We ran HSE06 on Ta4AlSi in I422 and found that its bulk modulus K is 212 GPa.